| Formula | Space group | Case | Method | Result | lab value |
|---|---|---|---|---|---|
| Zr<sub>2</sub>CoSi<sub>2</sub> (zirconium cobalt silicide) | C2/m | uniaxial [100] strain of -3% | r2SCAN | lowest optical phonon at the zone centre (negative if imaginary) 110.9 cm⁻¹ | - |
| CoWP<sub>2</sub> (cobalt tungsten phosphide) | P6<sub>3</sub>/mmc | - | SOGGA | density of states within about 0.2 eV of the Fermi level 0.463 states/eV per atom | - |
| In2Ga2Se3Te | Cm | +1% biaxial strain in the (100) plane | r2SCAN+D3(BJ) | volume 28.9 Å³ per atom | - |
| Ba<sub>3</sub>Se<sub>2</sub>Te | P-3m1 | - | HSE06 | calculated band gap 2.46 eV | - |
| alpha-WB | - | - | PBEsol | resistivity from phonons at 300 K (in the basal plane) 13.99 μΩ cm; resistivity from phonons at 300 K (along c) 19.02 μΩ cm; electron-phonon coupling constant λ 0.455; electrons' mean free path at 300 K 7.332 nm | WB (β, Cmcm): resistivity 86 μΩ cm; WB (β, orthorhombic Bf CrB-type, Cmcm): resistivity 25 μΩ cm |
| La-Ti-Pd-Rh compound LaTi<sub>2</sub>PdRh | I4mm | - | HSE06 | calculated band gap 0.00 eV | - |
| ordered In<sub>0.6</sub>Al<sub>0.4</sub>P<sub>0.4</sub>Sb<sub>0.6</sub> | R3m | ε<sub>biax</sub> = +3% in the (0001) plane | PBEsol0 | calculated band gap 0.95 eV | - |
| ordered Hf<sub>0.5</sub>Ti<sub>0.5</sub>N | I4<sub>1</sub>/amd | in the HfZrN<sub>2</sub> lattice | PBEsol | calculated band gap 0.00 eV | - |
| HgGeSb2 | R-3m | on the lattice of InGeSb2 | HSE06 | calculated band gap 0.00 eV | - |
| BaAu2SnTe4 | I222 | - | HSE06 | formation energy -0.65 eV per atom | - |
| NaZnSeH | R-3m | ε<sub>biax</sub> = -0.75% in the (11-20) plane | HSE06 | calculated smallest direct gap 3.300 eV | - |
| In<sub>2</sub>STe<sub>2</sub> | Imm2 | - | PBEsol | volume 31.7 Å³ per atom | - |